First-principles data

Q: What does rVV10 give for ordered W0.25Mo0.75SeTe (space group Imm2) (+2.25% biaxial strain in (010), no Poisson relaxation)?
A: The mean distance to the closest neighbouring atom is 2.652 angstrom, the shortest W–X distance (X in the first shell) is 2.603 angstrom and the maximum first-shell bond length around tungsten is 2.785 angstrom.

Task: estimate the DFT (PBEsol) result for a sheet of ReSSe.
Answer: mean distance to the closest neighbouring atom 2.431 angstrom, geometric thickness (center to center of the outermost atoms) 3.440 angstrom, length of lattice vector a 3.066 angstrom and mean bond length between the Re site and its 6 nearest neighbours 2.471 angstrom

Q: What does DFT (PBE) give for AlSb (space group F-43m) (on the lattice of GaSb)?
A: The mean distance to the closest neighbouring atom is 2.689 angstrom and the mean bond length between the Al site and its 4 nearest neighbours is 2.689 angstrom.

Q: What does DFT (PBEsol) give for a nanosheet of TlGaTe2 (ε_yy = +1.5%, other strain components zero, y in-plane and ⊥ shortest lattice vector)?
A: The mean distance to the closest neighbouring atom is 2.697 angstrom, the geometric thickness (center to center of the outermost atoms) is 5.299 angstrom, the shortest Te–X distance (X in the first shell) is 2.714 angstrom and the maximum first-shell bond length around tellurium is 2.858 angstrom.

Q: What does DFT (PBEsol) give for NbZrN2 (space group P4/mmm) (on the lattice of HfZrN2)?
A: The mean distance to the closest neighbouring atom is 2.263 angstrom and the mean bond length between the Nb site and its 6 nearest neighbours is 2.264 angstrom.

Task: estimate the rev-vdW-DF2 result for B2NSb (space group P-6m2) (with the lattice vectors of B2NAs).
Answer: mean distance to the closest neighbouring atom 1.765 angstrom and mean bond length between the Sb site and its 3 nearest neighbours 1.765 angstrom

Q: What does DFT (PBEsol) give for Ni4SiGe3 (space group Pm) (+2% uniaxial strain along [001], other dimensions held)?
A: The mean distance to the closest neighbouring atom is 2.320 angstrom, the shortest Si–X distance (X in the first shell) is 2.269 angstrom and the maximum first-shell bond length around silicon is 2.453 angstrom.

Task: estimate the DFT (PBE) result for Na2HgO2 (space group I4/mmm) (+2.4% biaxial strain in (001), no Poisson relaxation).
Answer: mean distance to the closest neighbouring atom 2.150 angstrom, shortest Hg–X distance (X in the first shell) 2.012 angstrom and maximum first-shell bond length around mercury 2.012 angstrom

Task: estimate the DFT (r2SCAN) result for a nanosheet of ordered MoS0.5Se1.5 (in-plane ε_xx = ε_yy = +0.75%).
Answer: mean distance to the closest neighbouring atom 2.474 angstrom, geometric thickness (center to center of the outermost atoms) 3.348 angstrom, shortest Mo–X distance (X in the first shell) 2.409 angstrom and maximum first-shell bond length around molybdenum 2.547 angstrom

Q: What does DFT (r2SCAN) give for ordered Hf0.25Ti0.75N (space group Cmmm) (+3% biaxial strain in (100), no Poisson relaxation)?
A: The mean distance to the closest neighbouring atom is 2.189 angstrom, the shortest Ti–X distance (X in the first shell) is 2.176 angstrom and the maximum first-shell bond length around titanium is 2.225 angstrom.

Q: What does DFT (PBE) give for KScSTe (space group R3m) (+1.5% uniaxial deformation along [11-20], cell otherwise fixed)?
A: The mean distance to the closest neighbouring atom is 2.868 angstrom, the shortest S–X distance (X in the first shell) is 2.665 angstrom and the maximum first-shell bond length around sulfur is 2.691 angstrom.

Q: What does DFT (PBEsol) give for HfTi3Si4 (space group Pmmm) (+2.25% shear strain between [001] and [100])?
A: The mean distance to the closest neighbouring atom is 2.598 angstrom, the shortest Si–X distance (X in the first shell) is 2.567 angstrom and the maximum first-shell bond length around silicon is 2.895 angstrom.

Q: What does DFT (r2SCAN) give for SnSi3O8 (space group P3) (on the lattice of GeSi3O8)?
A: The mean distance to the closest neighbouring atom is 1.621 angstrom and the mean bond length between the Sn site and its 4 nearest neighbours is 1.912 angstrom.

Task: estimate the DFT (r2SCAN) result for ordered BeIr2Ga0.5Al0.5 (space group R-3m) (+1.6% biaxial strain in (0001), no Poisson relaxation).
Answer: mean distance to the closest neighbouring atom 2.497 angstrom, shortest Al–X distance (X in the first shell) 2.524 angstrom and maximum first-shell bond length around aluminum 2.555 angstrom

Q: What does DFT (PBEsol) give for GaAlO3 (space group Cm) (+1.5% biaxial strain in (001), no Poisson relaxation)?
A: The mean distance to the closest neighbouring atom is 1.839 angstrom, the shortest O–X distance (X in the first shell) is 1.785 angstrom and the maximum first-shell bond length around oxygen is 2.075 angstrom.

Task: estimate the DFT (PBEsol) result for SrCaFeBiO6 (space group F-43m) (with the lattice vectors of BaCaFeBiO6).
Answer: mean distance to the closest neighbouring atom 2.115 angstrom and mean bond length between the Sr site and its 12 nearest neighbours 2.887 angstrom

Q: What does DFT (PBEsol) give for LiTaO3 (space group R-3c) (+2% uniaxial strain along [0001], other dimensions held)?
A: The mean distance to the closest neighbouring atom is 1.985 angstrom, the shortest Ta–X distance (X in the first shell) is 1.989 angstrom and the maximum first-shell bond length around tantalum is 1.989 angstrom.

Task: estimate the DFT (PBE) result for Pr3Tl (space group Pm-3m) (with the lattice vectors of La3Tl).
Answer: mean distance to the closest neighbouring atom 3.594 angstrom and mean bond length between the Pr site and its 12 nearest neighbours 3.594 angstrom

Task: estimate the DFT (PBEsol) result for ZnMgGa2Ge2 (space group P3m1) (on the lattice of LiMgGa2Ge2).
Answer: mean distance to the closest neighbouring atom 2.668 angstrom and mean bond length between the Zn site and its 14 nearest neighbours 3.051 angstrom

Task: estimate the DFT (PBEsol) result for Cu3Sb (space group Pmmn) (with the lattice vectors of Ni3Sb).
Answer: mean distance to the closest neighbouring atom 2.501 angstrom and mean bond length between the Cu site and its 12 nearest neighbours 2.596 angstrom

Task: estimate the DFT (PBEsol) result for Mn3Fe3Sn2 (space group P-6m2) (+1% biaxial strain in the (0001) plane, other dimensions held).
Answer: mean distance to the closest neighbouring atom 2.504 angstrom, shortest Mn–X distance (X in the first shell) 2.437 angstrom and maximum first-shell bond length around manganese 3.008 angstrom

Q: What does DFT (PBE) give for LiAlTi2O6 (space group Pmm2) (remark: doubtful: the cells may differ in a second way, such as a distortion that only some of them made, so their differences needn't come from the stated change)?
A: The mean distance to the closest neighbouring atom is 1.797 angstrom and the mean bond length between the Ti site and its 5 nearest neighbours is 2.120 angstrom.

Task: estimate the DFT (PBEsol) result for beta-Zr.
Answer: mean distance to the closest neighbouring atom 3.044 angstrom, length of lattice vector a 3.514 angstrom and mean bond length between the Zr site and its 8 nearest neighbours 3.044 angstrom
Experimentally, Zr (Im-3m) has a = 3.616 Å (β, bcc, high-temperature phase).

Q: What does DFT (PBEsol) give for In2GaAl3N6 (space group Cm) (+4.5% shear deformation between [100] and [010])?
A: The mean distance to the closest neighbouring atom is 1.938 angstrom, the shortest Ga–X distance (X in the first shell) is 1.937 angstrom and the maximum first-shell bond length around gallium is 2.019 angstrom.